Simulation summary

3R-moly disulfide, Ga_Mo
functional: DD-RSH-CAM
remark: this method missed its lab check
(0/-) defect level above the top of the valence band: 0.31 eV
(0/-) defect level below the bottom of the conduction band: 1.07 eV
(-/2-) defect level above the top of the valence band: 0.77 eV
(-/2-) defect level below the bottom of the conduction band: 0.61 eV

pristine Ag(111), ordered monolayer of the thiol C2H6S (R-SH → RS* + ½ H2, R = ethyl), coverage 5.56 molecules nm⁻², 2 per surface cell
functional: BEEF-vdW on rev-vdW-DF2 geometries
remark: not checked against measurements; without the metal adatoms that real thiolates bind
ΔE_rxn per molecule (vs uncoated surface + gas, negative if favourable): -0.30 eV

Σ15 (5-12)[11-2] symmetric tilt grain boundary in diamond-cubic C
functional: HSE06
remark: not checked against measurements; a lower structure may exist
excess energy of the grain boundary per unit area: 4.605 J m-2

cadmium interstitial in hydrogenated SiCN glass, 39 at.% hydrogen, q = +2 e, Fermi level in mid-gap, arithmetic mean over the global-minimum sites of the cells
functional: DD-PBE0 on r2SCAN geometries
remark: not checked against measurements; the glass is a bond-switching model; the glass settled further in some cells
E_sol (ref. free Cd atom): 2.32 eV

Rh(111) with one Rh atom 4.3 Å below the surface replaced by In
functional: BEEF-vdW on rescaled rev-vdW-DF2 geometries
remark: the same calculation in rev-vdW-DF2 missed its lab check on pure metals
substitution energy E_sub with InH₃ gas minus 3/2 H₂ as the In reservoir and solid Rh as the Rh reservoir: -2.17 eV

Ru(0001), with a quarter layer of O in hcp hollows (2×2), Si atom (bonded to 4 Cl) of intact adsorbed SiCl4, coverage 0.99 per nm²
functional: r2SCAN on r2SCAN+rVV10 geometries
remark: at best metastable, as a reacted form is lower
Bader atomic charge q(Si) in the electronic ground state: 2.88 e
Q_Bader of Si (final state, incl. core-hole charge): 2.02 e
change in adsorbate Bader electron population from the ground state to the core-hole state (overestimates electron transfer): 0.77

gas-phase oxidative addition Ir(acac)(CO) + N2H4 → Ir(acac)(NH2)2(CO), acac: acetylacetonate
functional: transition-state theory with Eckart tunneling on r2SCAN-D4//ωB97X-D3(BJ)
remark: the same calculation in ωB97M-V missed its lab check on rates; spin-contaminated; may be far slower at low pressure
log10 of the high-pressure-limit rate constant (cm³ molecule⁻¹ s⁻¹) at 100 °C: -10.2
log10 of the high-pressure-limit rate constant (cm³ molecule⁻¹ s⁻¹) at 200 °C: -11.0
log10 of the high-pressure-limit rate constant (cm³ molecule⁻¹ s⁻¹) at 300 °C: -11.5
log10 of the high-pressure-limit rate constant (cm³ molecule⁻¹ s⁻¹) at 400 °C: -11.8

[11̄00](112̄3) symmetric tilt GB (tilt axis, then GB plane) in hcp Zr
functional: LAK + Landauer transport
remark: the same calculation in r2SCAN missed its lab check; a lower structure may exist
area-specific resistance: 4.71 fΩ m²
R̄: 70.8 %
Landauer G/A: 0.1504 ×10¹⁵ S/m²

one added water molecule (whole or as two hydroxyls) in amorphous In-Zn oxide (In:Zn = 2:1), at a site beside a void where it rests at charge 0 as two hydroxyls, with O bonded to Zn at 2.00 Å, In at 2.17 Å, In at 2.56 Å, and O bonded to Zn at 1.93 Å, Zn at 1.98 Å, In at 2.55 Å, Fermi level at the conduction band minimum, against water vapour
functional: DD-PBE0
remark: a learned potential made the glass; not checked against measurements, and a related check on crystals missed; without dispersion; one site in one model
formation energy in charge state 0: -1.17 eV

bare Mo(110), Cl atom (bonded to 3 Mo of the surface) of the adsorbed product of the step SiCl4 → SiCl3* + Cl*, coverage 0.89 per nm²
functional: r2SCAN ΔSCF on r2SCAN+rVV10 geometries
remark: not checked against measurements; the product may have lower forms
BE(Cl 2p3/2) + Φ(adsorbate-free surface) − BE(Cl 2p3/2, Cl bonded to Si in SiCl₄ gas): -2.69 eV
ΔBE_initial(Cl 2p3/2) vs. Cl bonded to Si in SiCl₄(g), with Φ of the adsorbate-free surface added: 0.55 eV
final-state relaxation contribution to the Cl 2p3/2 chemical shift from chlorine bonded to silicon in the free SiCl₄ molecule, vacuum-referenced by adding the adsorbate-free surface's work function: -3.24 eV

Si(001)-(2×1):H surface (termination intact outside the sites involved), band of the Si-Si stretch of SiH2 bonded to two Si (mixed with the Si-Si stretch of SiH3 bonded to Si; motion of the slab's own bonds; one mode per cell) at the reacting site after the step Si2H6(g) → Si2H5* + H* (at the two atoms of one dimer (bare Si and bare Si)), supercell cross-section 2.4 nm²
functional: rev-vdW-DF2
remark: not checked against measurements; the product may have lower forms
IR intensity per cell from the dynamic dipole normal to the surface: 0.2 km/mol

wurtzite GaN (P63mc), Fe on Ga's site next to Si on Ga's site, charge +1, C1 symmetry, local vibrational mode: the highest of 7, mainly a stretch of N-Si
functional: HSE06 at r2SCAN's lattice
remark: may lie within the host's longitudinal optical band
vibrational frequency in the harmonic approximation: 788 cm^-1

a free-standing (011) film of 8 cation layers cut from monoclinic (P21/c) HfO2, with 1 H2O taken up on each face per 37 Å² cell
functional: r2SCAN+rVV10
remark: the same calculation in HSE06 missed its lab check; sensitive to the arrangement of H; the k-mesh can miss a band edge
bulk-referenced ionization potential (average of the two surfaces): 6.21 eV

bare W(110), F atom (in F4Mo; bonded to Mo) of reacted MoF6 (split into F4Mo (on W) and 2 × F (on W)), coverage 0.88 per nm²
functional: RPBE ΔSCF on r2SCAN+rVV10 geometries
remark: not checked against measurements; other products may be lower
BE(F 1s) + Φ(adsorbate-free surface) − BE(F 1s, F bonded to Mo in MoF₆ gas): -4.53 eV

freestanding (001)-oriented ZrO₂ thin film 6 cation layers thick, cut from the ferroelectric orthorhombic Pca2_1 phase, polar c axis, 1×2 supercell, 1 OH⁻ adsorbed on the positive surface and as many H⁺ on the negative surface per 53 Å² cell
functional: r2SCAN+rVV10
remark: not checked against measurements
average Bader charge on the cations of cation plane 1, counting from the surface with positive polarization charge: 2.62 e
average Bader charge on the cations of cation plane 2, counting from the surface with positive polarization charge: 2.67 e
average Bader charge on the cations of cation plane 3, counting from the surface with positive polarization charge: 2.67 e
average Bader charge on the cations of cation plane 4, counting from the surface with positive polarization charge: 2.68 e
average Bader charge on the cations of cation plane 5, counting from the surface with positive polarization charge: 2.68 e
average Bader charge on the cations of cation plane 6, counting from the surface with positive polarization charge: 2.61 e

layer of N adatoms on NiSi(010) with Ni/Si termination (lattice constants b < a < c), cell cross-section 1.16 nm^2
functional: rev-vdW-DF2
remark: the surface itself rearranges
surface work function at 8.7 adsorbates/nm²: 5.09 eV
mean Bader charge per adsorbate at 8.7 per nm²: -1.90 e
surface work function at 10.4 adsorbates/nm²: 5.21 eV
mean Bader charge per adsorbate at 10.4 per nm²: -1.94 e
surface work function at 12.1 adsorbates/nm²: 5.36 eV
mean Bader charge per adsorbate at 12.1 per nm²: -1.91 e

a-InGaZnO₄ surface, OH coverage 6.9 nm⁻², etch step *In + *OH + HF(g) + H2O(g) → *In-F + H2O(g) + H2O(g) (HF turning OH into H2O, with H2O as the proton's relay, with its F going to In), 1.16 nm^2 surface supercell
functional: HSE06-D3(BJ)//r2SCAN+rVV10
remark: not checked against measurements; a barrierless path may exist; a higher saddle may lie on the way; one patch of a glass that a learned potential made; the saddle covers only a later part of the step; the saddle covers only part of the step; the surface is metastable, as it has a lower form
backward barrier from the adsorbed product state: 0.13 eV

low-cristobalite SiO₂ (101) facet terminated by single silanols at 4.9/nm², surface O atom (bonded to Si, and to Hf of the adsorbate; 0.1 Å above the adsorbate-free surface's top heavy atom) beside reacted Hf(NEtMe)4 (turned into C12H34HfN4 (with H2 from the slab, on O)), surface coverage 0.61 nm⁻²
functional: HSE06 ΔSCF on r2SCAN+rVV10 geometries
remark: its lab check passed, but had no case like this; other products may be lower
O 1s core-level binding energy (CLBE, from the surface's pre-adsorption vacuum level, aligned to one measured peak): 536.96 eV
ΔE_B(O 1s) relative to the substrate line: -0.99 eV

reaction Si(CH3)2(OC(CF3)(CHC(CF3)(O)))* → hfac* + Si(CH3)2* on Ir(111), hfac: hexafluoroacetylacetonate
functional: harmonic transition-state theory on r2SCAN+rVV10//rev-vdW-DF2
remark: the same calculation in rev-vdW-DF2 missed its lab check on barriers
base-10 logarithm of the forward reaction rate constant in s⁻¹ at 200 °C: 5.1
base-10 logarithm of the forward reaction rate constant in s⁻¹ at 300 °C: 6.7
base-10 logarithm of the forward reaction rate constant in s⁻¹ at 400 °C: 7.8
log10 of the backward rate constant in site⁻¹ s⁻¹ at 300 °C and unit coverages: 8.0

Pca2₁ HfO₂ with Zr on 50% of cation sites, the dopants filling neighbouring cation planes one after another along b, stress-free Hf₁₆Zr₁₆O₆₄ supercell, lowest-barrier unconstrained polarization reversal pathway found in 32 f.u.
functional: HSE06 on r2SCAN+rVV10 geometries
remark: not checked against measurements
energy barrier for polarization reversal: 69.6 meV per formula unit

free-standing GeO₂(101) thin film (rutile, P42/mnm, 6 cation layers), -2% in-plane biaxial strain, unpassivated
functional: one-shot HSE06 on r2SCAN+rVV10 orbitals and geometries
remark: this method missed its lab check; the k-mesh can miss a band edge
bulk-referenced ionization potential (average of the two surfaces): 8.96 eV

Cu (copper) (No. 225), substitutional Nb on the Cu site at the maximum of the generalized stacking fault energy (GSFE) curve for 1/2[11̄0] slip on the (110) plane
functional: r2SCAN
Q_Bader(Nb), site nearest the fault plane: 1.15 e
shortest interatomic distance from Nb at the site adjacent to the fault plane (closest site): 2.444 Å
Bader charge of Nb far from the fault: 1.10 e
shortest interatomic distance to Nb at a site far from the fault: 2.586 Å
relaxation volume at a bulk-like site far from the fault plane: 8.0 Å^3

the gas-phase dissociative electron attachment e⁻ + NiFCl → NiCl⁻ + F
functional: PBE0-D3(BJ)//ωB97X-D3(BJ)
remark: not checked against measurements; a ground state's spin is unsure
minimum energy thermochemically required for the reaction at 0 K: 3.24 eV

fluorine incorporated in place of oxygen in an amorphous oxide of In, Ga and Zn in the atomic ratio 2:1:3, where the host O had bonds of 1.78 Å to Ga and 1.88 and 1.97 Å to Zn, Fermi level at the bottom of the conduction band, with respect to 1/2 F₂ and 1/2 O₂
functional: r2SCAN
remark: a learned potential made the glass; not checked against measurements; one site in one model; in a larger cell the conduction band may take its electrons
formation energy in charge state -1: 0.52 eV